Compound  Case  Method  Remark  Result
Mo(110), with half a layer of O in threefold hollows (2×1), then modified (added F: 7.2 per nm²)  recoil ejection of MoO from the surface, kick along the outward normal to the group MoO as a whole with ligands that it shared with its neighbours, which has 10 Mo-Mo, 1 Mo-F, 1 Mo-O and 2 O-Mo bonds to the surface and whose Mo lies 1.42 Å below the highest atom, 1.12 nm² cell at 0 K, one trajectory after a recoil of 15.35 eV, the departing fragment being the kicked atoms with any ligands that hung on them, less any that have broken away  r2SCAN molecular dynamics  -  restoring (binding) force on the ejecting fragment at 106.93 fs 3.40 eV/Å; restoring (binding) force on the ejecting fragment at 135.6 fs -0.23 eV/Å; restoring (binding) force on the ejecting fragment at 167.26 fs 0.17 eV/Å; restoring (binding) force on the ejecting fragment at 206.31 fs -0.83 eV/Å
initially bare W(110), then modified (added F: 7.1 per nm²)  recoil ejection of W from the surface, kick along the outward normal to the W atom, which has 10 W-W and 2 W-F bonds to the surface and lies 1.55 Å below the highest atom, 0.85 nm² cell at 0 K, one trajectory after a recoil of 11.98 eV, the departing fragment being the kicked atoms with any ligands that hung on them, less any that have broken away  r2SCAN molecular dynamics  -  restoring (binding) force on the ejecting fragment at 169.57 fs 1.72 eV/Å; restoring (binding) force on the ejecting fragment at 231.68 fs 0.60 eV/Å; restoring (binding) force on the ejecting fragment at 316.67 fs 0.30 eV/Å
reconstructed bare monoclinic HfO2(001)  recoil ejection of Hf from the surface, kick along the outward normal to the Hf atom, which has 5 Hf-O bonds to the surface and lies 0.92 Å below the highest atom, 1.06 nm² cell at 0 K, one trajectory after a recoil of 15.09 eV, the departing fragment being the kicked atoms with any ligands that hung on them, less any that have broken away  r2SCAN molecular dynamics  may be off, as the trajectory didn't conserve energy well  restoring (binding) force on the ejecting fragment at 136.87 fs 0.98 eV/Å; restoring (binding) force on the ejecting fragment at 174.1 fs -0.39 eV/Å; restoring (binding) force on the ejecting fragment at 217.67 fs -0.98 eV/Å
pristine Al(110) after an uptake of 6.7 Cl atoms nm⁻²  recoil ejection of Al from the surface, kick along the outward normal to the Al atom, which has 7 Al-Al and 2 Al-Cl bonds to the surface and lies 2.08 Å below the highest atom, 0.90 nm² cell at 0 K, one trajectory after a recoil of 8.192 eV, the departing fragment being the kicked atoms with any ligands that hung on them, less any that have broken away  r2SCAN molecular dynamics  -  restoring (binding) force on the ejecting fragment at 7.15 fs 3.88 eV/Å; restoring (binding) force on the ejecting fragment at 15.41 fs 7.84 eV/Å; restoring (binding) force on the ejecting fragment at 28.81 fs 3.48 eV/Å; restoring (binding) force on the ejecting fragment at 56.86 fs -0.01 eV/Å; restoring (binding) force on the ejecting fragment at 92.4 fs -0.38 eV/Å; restoring (binding) force on the ejecting fragment at 119.67 fs -0.30 eV/Å
monolayer of MoS2, then modified (S replaced by 2 O: 5.7 per nm²)  recoil ejection of SO2 from the surface, SO2 given 1.678 eV along the outward surface normal as one unit, bound by 2 S-O bonds, S 0.71 Å beneath the top atom, 1.40 nm² cell, T = 0 K, one MD run, leaving fragment counted as the kicked atoms and any ligands that stayed on them, without those that detached  r2SCAN molecular dynamics  may be off, as the trajectory didn't conserve energy well  restoring (binding) force on the ejecting fragment at 35.04 fs 2.48 eV/Å; restoring (binding) force on the ejecting fragment at 248.04 fs 0.30 eV/Å; restoring (binding) force on the ejecting fragment at 305.03 fs 0.75 eV/Å; restoring (binding) force on the ejecting fragment at 368.03 fs 1.09 eV/Å; restoring (binding) force on the ejecting fragment at 437.03 fs 1.65 eV/Å; restoring (binding) force on the ejecting fragment at 512.03 fs -1.94 eV/Å